Calculated properties

| formula | symmetry | system | functional | remark | result |
|---|---|---|---|---|---|
| clean CoSi2(111) surface with Si–Co–Si trilayer termination | - | surface Co atom (bonded to 7 Si, and to Zr of the adsorbate; 0.4 Å below the adsorbate-free surface's top heavy atom) beside intact adsorbed ZrCl4, surface concentration Γ = 0.91 nm⁻² | PBEsol ΔSCF on r2SCAN+rVV10 geometries | its lab check passed, but had no case like this; at best metastable, as a reacted form is lower | ΔBE(Co 2p3/2) vs. the substrate peak 0.13 eV |
| a C dangling bond (backed by three Si) near the interface of SiO2 on the polar faces of 4H-SiC (model 3) | - | 0.9 Å into the 4H-SiC from interface 2, the C face, (000-1), of 4H-SiC against SiO2, Fermi level at the VBM of 4H-SiC, against H2 molecules | HISS | one site in one model; not checked against measurements | formation energy starting from the H-saturated site, charge state q = +1 2.40 eV; formation energy starting from the H-saturated site, charge state q = 0 2.21 eV; formation energy starting from the H-saturated site, charge state q = -1 4.36 eV |
| Cu(111) surface, no adsorbates or surface termination groups | - | reaction Mo(CO)6 → Mo(CO)5* + CO* (dissociative adsorption), 0.88 nm² surface cell | r2SCAN+rVV10 | this method missed its lab check on barriers; no saddle was found | activation energy from the start of the reaction path 0.00 eV |
| cubic carbon | #227 | substitutional iridium impurity, net charge +1 per defect, number density 1 x 10^20/cm^3, scattering by free charge carriers excluded | PBEsol (partly with r2SCAN force constants) + T-matrix and Boltzmann transport | the same calculation in r2SCAN missed its lab check on dopants that give free carriers; from a small supercell, whose images affect the defect strongly | LTC at room temperature with the defect modelled solely by its mass difference ΔM 492 W/m-K; phonon thermal conductivity at room temperature with defect-induced force-constant changes but no mass difference 1030 W/m-K |
| bare (0001) face of ruthenium | - | HfCl4 adsorbed on a full inhibitor layer of 1,3-dimethylimidazol-2-ylidene (bound by IMe → C5H7N2* + ½ H2; 3.8 per nm²), 1.57 nm² supercell | rev-vdW-DF2//r2SCAN+rVV10 | not checked against measurements | adsorption energy for molecular (undissociated) adsorption, negative if favourable -0.46 eV |
| a-InGaO (In:Ga = 3:1) | - | O atom (neighbours Ga at 1.90 Å (which has 4 O), In at 2.11 Å (5 O), In at 2.25 Å (6 O), In at 2.33 Å (6 O)), pristine, quenched model 3, 1 eV broadening, energies calibrated against the measured ZnO peak | r2SCAN with half a core hole | not checked against measurements; a learned potential made the glass | oxygen K-edge photoabsorption cross section at peak 1 of 2 1.33 Mb; oxygen K-edge photoabsorption cross section at peak 2 of 2 1.05 Mb |
| the reaction RhCp(CO)2* → RhCp(CO)* + CO* on Rh(111) precovered with 1.9 (Cp) per nm² | - | 1.57 nm² cell | optB88-vdW//rev-vdW-DF2 | the same calculation in rev-vdW-DF2 missed its lab check on clean surfaces' barriers | activation barrier relative to the adsorbed reactant 0.10 eV; transition-state energy relative to the gas-phase reactant -3.13 eV; E_TS(covered) − E_TS(clean), both relative to the gas phase -0.01 eV |
| InGaZnO4 | P2/m | W on In's site next to interstitial F, with its cations ordered, in its lowest form at each charge | r²SCAN | the supercell may bias an open shell's anisotropy; not checked against measurements | change in formation energy per unit tensile biaxial strain in the (001) plane for charge state +1 with the Fermi level at the valence band maximum 12 meV/%; ∂E_form/∂ε for [100] uniaxial loading with free lateral relaxation, tensile strain positive, charge +1, Fermi energy at the VBM -8 meV/% |
| zincblende GeSi | #216 | substitutional niobium on the germanium site, ordered approximant, charge state q = +1, with Nb off-centering, 1 x 10^20 defects per cm³, RTA solution at T = 300 K, electron–phonon scattering not included | HSE06 (partly with r2SCAN force constants) + T-matrix and Boltzmann transport | the same calculation in r2SCAN missed its lab check on dopants that give free carriers; from a small supercell, whose images affect the defect strongly; the real, disordered material conducts heat much less well | 50% accumulation frequency of the lattice thermal conductivity 1.4 THz; phonon mean free path ℓ at which the normalised accumulated κ is 50% 1000 nm |
| β-phase ZrF4(-111) | - | top Zr atom (originally bonded to 6 F) carrying 2 C2H5 (the surface has 2 F fewer), 1.80 nm² surface cell | r2SCAN+rVV10 | - | net Bader charge on the Zr atom 2.45 e; overall QTAIM (Bader) charge of the ligands -0.80 e; displacement of the Zr atom toward the vacuum 0.10 Å; d_min(Zr–surface) 2.14 Å; number of remaining Zr–surface bonds 4 |
| oxygen vacancy in amorphous In–Ga–Zn–O (In:Ga:Zn = 3:2:1) | - | 174-atom supercell, sample 4, E_F at the CBM, referenced to ½O2 | r²SCAN | a learned potential made the glass; not checked against measurements; corrected for the glass's own relaxation; a lower path may be missing | E_f + E_m (lowest formation energy, long-range migration barrier), q = +2 3.07 eV |
| the aqueous reaction H3PO4 + H6O10Si6 (SMILES O[Si]12O[SiH]3O[SiH]4O[SiH](O3)O[SiH](O[SiH](O4)O1)O2) → H9O14PSi6 (SMILES O=P(O)(O)O[Si]1(O)O[SiH]2O[SiH]3O[SiH](O)O[SiH](O3)O[SiH](O2)O1) | - | undissociated molecules at 1 mol/L in pure water, no explicit solvent | ωB97M-V/C-PCM//B3LYP-D4 | checked against only a few measurements | reaction Gibbs energy Δ_rG at 25 °C 26.4 kJ/mol |
| orthorhombic Pd2Ga | #62 | structure optimized with r2SCAN, axes chosen so that c > a > b | LAK + Boltzmann transport with a constant mean free path | the same calculation in r2SCAN missed its lab check | 295 K ordinary Hall coeff. (low field, B along a, − for electrons, + for holes) 0.814 ×10⁻¹⁰ m³/C; weak-field ordinary Hall coefficient at 295 K with the magnetic field along the b axis -0.177 ×10⁻¹⁰ m³/C; R_H (ordinary, B → 0, B ∥ c, T = 295 K, negative if electron-like) 1.21 ×10⁻¹⁰ m³/C; ordinary ⟨R_H⟩ (295 K, B → 0, orientation average) 0.616 ×10⁻¹⁰ m³/C |
| unsaturated bond on a Si atom bonded to three N atoms, close to the interface of Si3N4 on the polar faces of Al0.25Ga0.75N | - | 5.1 Å into the amorphous Si3N4 from interface 2, the N face, (000-1), of Al0.25Ga0.75N against Si3N4, total charge 0, reaction: Si• + HF → Si-F + H | LC-ωPBE | one path at one site in one model; a higher saddle may be missing; more than one step, with one saddle converged; not checked against measurements | E_TS − E_FS 0.87 eV |
| silicon (100) surface, 2×1 dimer reconstruction, with one chlorine atom on each dimer atom | - | reaction MoO2Cl2 → MoOCl* + O* + Cl* (in which further bonds part too, opening one of the surface's Si-Si bonds, with one of its O inserted into a bond of the surface), at a gas pressure of 10 Pa, in a 1.18 nm² simulation cell | transition-state theory on rev-vdW-DF2//r2SCAN+rVV10 | this method missed its lab check on sticking probabilities; a lower path may exist; a structure isn't fully relaxed; its electronic state is in doubt; other bonds change too; the saddle may be that of another motion; with estimated vibrations | lg(k/s⁻¹) for the reaction starting from the adsorbed state, 250 °C -4.7 |
| gas-phase reaction SnMe3(OH) → SnMe3 + OH | - | - | PBE0-D3(BJ) | - | initial-state Sn-O bond length for the ligand that is lost 1.987 Å; total bond order to the leaving ligand (Wiberg-Mayer analysis) 0.72; relaxed force constant of the dissociating bond 298 N/m; sum of Bader atomic charges over the leaving ligand in the reactant -0.67 e; electronic dissociation energy to frozen fragments 404 kJ/mol |
| half-Heusler MgAuSn | - | - | r²SCAN | not checked against measurements | total EPC strength λ 0.315; electron–phonon transport coupling parameter 0.296; ω_log 12.1 meV |
| bare (0001) face of cobalt | - | reaction C4H9S* + H2O → BuSH + OH* at a full inhibitor layer of butanethiol (bound by BuSH → C4H9S* + ½ H2; 6.1 per nm²), at a gas pressure of 10 Pa, in a 1.47 nm² simulation cell | transition-state theory on r2SCAN+rVV10 | this method missed its lab check on layers' densities and losses | Arrhenius desorption energy E_des of the gaseous product, T = 250 °C 0.87 eV; log10 of the prefactor of desorption of the gaseous product in s⁻¹ at 250 °C 18.6; log10 of the first-order rate constant for desorption of the gaseous product in s⁻¹ at 250 °C 10.3 |
| potassium–gold neutral-atom pair in isolation | - | head-on impact, CM-frame energies, lowest electronic state obtained | scalar-relativistic MP2 | not checked against measurements | minimum internuclear distance at a collision energy of 1000 eV 0.627 Å; minimum internuclear distance at a collision energy of 3000 eV 0.4417 Å |
| gas-phase dissociative ionization e⁻ + AlH2(nBu) → AlH2⁺ + nBu + 2 e⁻ | - | - | ωB97M-V//ωB97X-D3(BJ) | not checked against measurements | thermodynamic energy threshold E_thr at 0 K 10.38 eV |
| titanium-doped SnO2 (P42/mnm) with [Ti_Sn] = 5.7×10²⁰ cm⁻³ (2.08% of that sublattice) | - | neutral dopants on a regular lattice, r2SCAN cell of the dopant-free crystal, SOC off | TASK on r2SCAN geometries | not checked against measurements | conduction band velocity normalized to the undoped band's at the level one electron per dopant would reach (corrected for the dopant array's band folding) 0.93; spectral weight of the unfolded conduction band at the level corresponding to one electron per dopant 78 %; proportion of conduction-band wavefunction weight on Ti sites at E_F assuming one electron per dopant 10 %; projected weight of the undoped conduction band on the atom to be replaced, at the level one electron per dopant would reach 1.2 % |
| the reaction Ni(CO)2* → Ni(CO)* + CO* on Ni-terminated δ-Ni2Si(100) (axes b < a < c) | - | - | harmonic transition-state theory on optB88-vdW//rev-vdW-DF2 | the same calculation in rev-vdW-DF2 missed its lab check on barriers | log10(k_f/s⁻¹) at 200 °C 12.2; log10(k_f/s⁻¹) at 300 °C 12.4; log10(k_f/s⁻¹) at 400 °C 12.5; 300 °C reverse rate constant per site at unit coverages, log10(k/s⁻¹) 8.2 |
| cyclo[CH(SiH)CHCHCHCH](ads) → cyclo[CH(Si)CHCHCHCH](ads) + H(ads) over Si-terminated Mo3Si (110) | - | - | optB88-vdW//rev-vdW-DF2 | the same calculation in rev-vdW-DF2 missed its lab check; the top lies below the separated reactants or products | activation barrier relative to the adsorbed reactant 0.20 eV |
| bare cubic TaN(100), distorted | - | reaction HfI4 → HfI3* + I*, at a gas pressure of 10 Pa, in a 1.54 nm² simulation cell | transition-state theory on rev-vdW-DF2//r2SCAN+rVV10 | this method missed its lab check on sticking probabilities; a structure isn't fully relaxed; its electronic state is in doubt; the ideal slab's distortion is peculiar to this cell | log10(r_fwd / s⁻¹) per site at 250 °C, reverse reaction neglected 3.9 |